Formula & Space group & Case & Method & Elastic strain energy [meV/atom] & Applied uniaxial stress (σ > 0 for tension) [GPa] \\
\hline
Rb2VBr5 & I4mm & uniaxial strain ε = -0.8% along [001] & SevenNet-l3i5 (machine-learned potential) & 0.063 & -0.067 \\